DFT results

crystal & symmetry & case & theory & remark & result \\
\hline
gas-phase reaction SeH(OSiMe3) → SeH + OSiMe3 & - & - & r²SCAN-D4//PBE0-D3(BJ) & not checked against measurements & bond strength as the dissociation enthalpy at T = 298 K 245.4 kJ/mol \\
α-quartz silicon dioxide & P3_221, trigonal & Mg_Si–N_O pair, charge 0, spin 1/2, about C1 symmetry, nucleus: Mg with 3 O at 1.84 to 2.30 Å and 1 N at 2.10 Å, part of the defect, 2.1 Å from the atom with the most spin & HSE06 & the isotropic part lacks core polarization & ²⁵Mg isotropic hyperfine coupling constant 2.56 MHz; dipolar hyperfine constant b(²⁵Mg) with A∥ = a + 2b -0.34 MHz \\
Ti2Rh6B & Fm-3m, cubic & r²SCAN geometry & PBEsol & - & ρ₀λ product (constant mean free path approximation) 10.9 ×10⁻¹⁶ Ω m² \\
amorphous InGaZnO4 (a-InGaZnO4) & - & Zn atom (neighbours O at 1.94, 1.97 and 2.06 Å; nearest metal Zn at 3.19 Å; 1.72 Å from the defect) at an O vacancy (charge +2; the missing O was bonded to 3 In and 1 Zn; nearest metals Zn at 1.7 Å, In at 2.2 Å, In at 2.3 Å, Ga at 3.1 Å and Ga at 3.3 Å) & r²SCAN ΔSCF & not checked against measurements; a learned potential made the glass; includes a lasting rearrangement of the glass; without the cell's charged background, about 0.2 eV higher per unit of positive charge & Zn 2p XPS binding energy shift vs. the mean over Zn atoms in the defect-free film 1.12 eV \\
amorphous Si36N22C28H54 (SiCN:H, [H] = 39 at.%) & - & reaction Si-H + HF → Si-F + H2 of one molecule with one Si-H bond, for a representative 1.5 Å bond between the Si under attack (bound to 1 H, 1 N, 2 C) and the leaving-group H (bound to 1 Si) & transition-state theory on r²SCAN+rVV10 & not checked against measurements; the glass is a bond-switching model; no tunnelling or back reaction & log10 of the pre-exponential factor in s⁻¹ at 25 °C, including the zero-point contribution 14.0; lg k at 400 °C (rate constant k in s⁻¹, reactant molecule already beside the bond) 2.7; log10 per-bond rate (s⁻¹, equilibrated with 1 bar of gas, 400 °C) -1.9; log10 of the pre-exponential factor in s⁻¹ at 400 °C, including the zero-point contribution 13.4; lg k at 900 °C (rate constant k in s⁻¹, reactant molecule already beside the bond) 7.2; log10 per-bond rate (s⁻¹, equilibrated with 1 bar of gas, 900 °C) 1.5 \\
amorphous Si2N2O with 1.7 NH2, 3.4 OH and 3.4 NH per nm² & - & MoCl5 adsorbed on a full inhibitor layer of (dimethylamino)trimethylsilane (bound by SiMe3(NMe2) + H* → SiC3H9* + C2H7N; 2.5 per nm²), 1.18 nm² cell & HSE06-D3(BJ)//r²SCAN+rVV10 & not checked against measurements; its electronic state is in doubt; one patch of a glass that a learned potential made; the slab has a lower form & energy change on adsorption of the intact molecule (negative if bound) -0.53 eV \\
amorphous HfO2 with 6.7 OH per nm² & - & reaction Hf(NMe2)4 → HfC8H24N4(H)* (in which the surface's O-H bond parts, with what it took from the surface in brackets; Hf(NMe2)4 = tetrakis(dimethylamido)hafnium) at a full inhibitor layer of methoxytrimethylsilane (bound by SiMe3(OMe) + H* → SiC3H9* + CH4O; 2.5 per nm²), less one molecule per cell,, 1.19 nm² cell & r²SCAN+rVV10 & not checked against measurements; one patch of a glass that a learned potential made & adsorbed-product state energy with respect to the isolated reactants -1.35 eV \\
single Cl atom adsorbed on Mo(110) & - & - & r²SCAN+rVV10 & this method missed its lab check on barriers & ΔE_hop, easy direction 0.222 eV \\
Ru(cyclo[CCHCHCHCH]) adsorbed on Ru(0001) precovered with 3.9 CN per nm² & - & supercell area of 1.02 nm² & optB88-vdW//rev-vdW-DF2 & the same calculation in rev-vdW-DF2 missed its lab check on clean surfaces & E_form (ref. Ru(s), CH4(g), H2(g)) 5.21 eV \\
reaction RuH* + H* → Ru* + H2* on Ru/Si-terminated CsCl-type RuSi(110) & - & - & harmonic transition-state theory on RPBE//rev-vdW-DF2 & a lower path, on which other bonds change too, may exist & log10 k_fwd (s⁻¹ per site, unit coverages) at 200 °C -1.3; log10 k_fwd (s⁻¹ per site, unit coverages) at 300 °C 1.1; log10 k_fwd (s⁻¹ per site, unit coverages) at 400 °C 2.8; log10 of the reverse reaction rate per site in s⁻¹ at unit coverages and 300 °C 3.8 \\
substrate-free 1L 2H-WS2 with one Y adatom & - & - & HSE06 & a further charge may be stable & favoured charge state q for EF in the middle of the gap 1 e; highest accessible stable charge state q 2 e; most negative stable charge state 0.00 e \\
Σ9 (114)[1-10] symmetric tilt boundary in fcc Au & - & - & RPBE & not checked against measurements; a lower structure may exist; the work of separation may be too high; may not be converged; may depend on the cell's size & work of separation 1.08 J m⁻² \\
gas-phase DEA reaction Ge2H6 + e⁻ → GeH2(GeH3) + H⁻ & - & - & ωB97M-V//ωB97X-D3(BJ) & not checked against measurements & 0 K thermochemical threshold energy 2.70 eV \\
[Zn(C2H3N3)2(H2O)4]²⁺ complex in water & - & octahedral, singlet, ligand bound by 2 ring N, protonated at ring N ×2; ligand, in any protonation state: 1,2,4-triazole & ωB97M-V/SMD//B3LYP-D4 with no outer waters & - & highest occupied orbital eigenvalue εH -10.593 eV; E(LUMO) (may correspond to a diffuse state) 0.425 eV; ΔG_solv (implicit solvent) -732.2 kJ/mol; μ about the COM 1.51 D \\
the gas-phase reaction Sc(MeCp)3 → Sc(MeCp)2 + MeCp & - & - & CCSD(T)//PBE0-D3(BJ) & not checked against measurements & ΔH_rxn at 298 K 312.4 kJ/mol \\
Al,F-codoped t-HfO2 (P42/nmc) with 6.25% Al on the cation sublattice and 3.12% F on the anion sublattice & - & unstressed, disorder represented by a single Hf30Al2O62F2 quasirandom cell & LDA & not checked against measurements & minimum pseudocubic lattice parameter 4.992 Å; intermediate pseudocubic lattice parameter 4.997 Å; longest edge of the pseudocubic cell 5.113 Å \\
gas-phase HfH2F fragmenting into HfH2 and atomic fluorine & - & - & ωB97M-V//ωB97X-D3(BJ) & not checked against measurements; a structure keeps a stray imaginary mode; spin-contaminated & bond cleavage energy at 0 K 7.03 eV \\
elementary step Mo(NH)Br* → Mo(NH)* + Br* on β-Mo2N(001) (Mo/N termination) & - & - & r²SCAN+rVV10//rev-vdW-DF2 & the same calculation in rev-vdW-DF2 missed its lab check; the saddle has no imaginary mode on a rigid slab; the program warned about an electronic state & energy barrier for the surface reaction from the adsorbed initial state 0.82 eV \\
gas-phase dissociative electron attachment e⁻ + MoCp(OH) → Mo(OH)⁻ + Cp & - & - & r²SCAN-D4//ωB97X-D3(BJ) & not checked against measurements & 0 K thermochemical threshold energy 3.29 eV \\
heavily gallium-doped ZnO (P63mc, 6.25% of the zinc replaced, 2.6×10²¹ dopant atoms/cm³) & - & periodic impurity array (q = 0), undoped r2SCAN latt. params., site sym. 3m & r2SCAN & not checked against measurements & average first-shell distance around gallium 1.885 Å; shortest nearest-neighbour bond length at the gallium atom 1.880 Å; largest distance from Ga to a nearest neighbor 1.887 Å; shift of Ga away from its nominal lattice site 0.01 Å; mean NN distance dNN of the replaced atom (undoped host) 1.973 Å \\
gaseous Pt(PF3)4 & - & name: tetrakis(trifluorophosphine)platinum & ωB97M-V//ωB97X-D3(BJ) & - & energy of the relaxed cation relative to the cation at the neutral geometry -1.20 eV \\
Sn_3/α-Al2O3(0001) (clean surface) & - & energetically preferred 3D or upright adsorption geometry & r²SCAN+rVV10 & - & minimum Sn-Sn interatomic distance in the cluster 2.67 Å; shortest bond length to surface O 2.18 Å; net atomic charge summed over the cluster, Bader method 0.01 e; net Hirshfeld spin moment of the cluster 0.0 μ_B; adhesion energy of the cluster to the support, without cluster relaxation energy (positive = attractive) 1.91 eV \\
surface Ta vacancy on C40-TaSi2(11-20) with Si/Ta termination & - & unreconstructed surface, lowest-energy termination & r2SCAN & not checked against measurements; a lower path may exist; a lower form of the defect may exist; this ideal face wouldn't be stable in equilibrium & hTST prefactor for jumps in the [001] direction 1400 THz; abs(ν‡), imaginary mode at the transition state, along [001] 2.0 THz \\
gaseous AuMe(CNMe) & - & name: methyl(methyl isocyanide)gold & ωB97M-V without VV10//ωB97X-D3(BJ) & - & dipole moment 7.62 D \\